DFT results

| formula | space group | system | method | result |
|---|---|---|---|---|
| ordered Ta$_{0.5}$Nb$_{0.5}$N | P$\bar{3}$m1, #164 | - | MACE-MPA-0 (machine-learned potential) | mean atomic volume 10.8 A^3/atom |
| Hf3ZrS8 | C2/m | +1.6% uniaxial strain along [001], other dimensions held | PET-OMat-S+D3(BJ) (machine-learned potential) | strain energy 2.317 meV/atom; uniaxial stress (tension positive) 2.162 GPa |